Computed values

| Formula | Case | Method | Remark | Barrier to the wall stepping through the defect in the more favorable direction [eV] | Migration barrier for the domain-wall step through the defect, harder direction [eV] | Ea for domain-wall motion past the defect (overall, easy direction) [eV] | Overall energy barrier for the domain wall to pass the defect, harder direction [eV] | Total barrier to moving the same area of domain wall with no defect present [eV] |
|---|---|---|---|---|---|---|---|---|
| substitutional Fe on the Ga site at the 180° domain wall lying in the (21-30) plane of wurtzite GaN | IDB* inversion domain boundary, kinks every 2½ unit cells, wall step by motion of these kinks, defect charge 0, 1 defect per 87 Å² of wall | HSE06 on r²SCAN+rVV10 geometries | not checked against measurements | 1.026 | 1.027 | 1.210 | 1.211 | 1.137 |